According to PBEsol, CdHg2SSeTe (Imm2) (remark: doubtful: it relaxed to a cell whose proportions differ from the given one's by over 8%) has an enthalpy of mixing ΔH_mix from the Imm2 end members Cd3SSeTe and Hg3SSeTe of -15.5 meV atom⁻¹.